First-principles data

According to r²SCAN, Ga3Al2N4P in #8 has a shortest distance from P to its first shell of neighbours of 2.237 Å and a longest distance from P to its first shell of neighbours of 2.275 Å.
According to HSE06+D3, PS in #15 has a shortest distance from P to its first shell of neighbours of 2.094 Å and a longest distance from P to its first shell of neighbours of 2.340 Å.
According to r²SCAN, SrCa5P3At3 in #8 has a shortest distance from P to its first shell of neighbours of 2.851 Å and a longest distance from P to its first shell of neighbours of 3.006 Å.
According to r²SCAN, Ag2VPO6 in #12 has a shortest distance from P to its first shell of neighbours of 1.528 Å and a longest distance from P to its first shell of neighbours of 1.546 Å.
At the r²SCAN level, AgP2 in P21/c shows a shortest distance from P to its first shell of neighbours of 2.198 Å and a longest distance from P to its first shell of neighbours of 2.692 Å.